Formula & Symmetry & System & Method & Result & expt. \\
\hline
Br6MnRu & C2/m, monoclinic & same cell size and shape as CuRuBr6 & r²SCAN+rVV10 & mean distance to the closest neighbouring atom 2.490 Å; mean bond length between the Mn site and its 4 nearest neighbours 2.529 Å & - \\
Ba2Fe13O22 & Cmce, orthorhombic & - & r²SCAN+rVV10 & ΔH_f -1.79 eV/atom & - \\
CrB-type ScSi & - & +2% (100) biaxial strain & HSE12s & theoretical bandgap energy 0.00 eV & unstrained ScSi (Cmcm): band gap 0 eV (metallic, no gap) \\
Au4In3Sb3 & P3m1 & +2% biaxial strain in the (0001) plane, other dimensions held & PBEsol & theoretical bandgap energy 0.00 eV & - \\
C3H6N8 & P-1 & at 0.5 GPa & DD-RSH-CAM & theoretical min. direct gap 7.082 eV & - \\
α-TeVO4 & P21/c & +1.5% biaxial strain in the (100) plane & SCAN & magnetization M 0.17 μB/atom & - \\
Ag3Co3Mo2 & Amm2, orthorhombic & uniaxially strained by -1.5% along [010] & PBEsol & mean atomic volume 13.9 A^3/atom & - \\
C14H14Cl2N2OZn & P-1, triclinic & - & M06-2X & theoretical min. direct gap 5.285 eV & - \\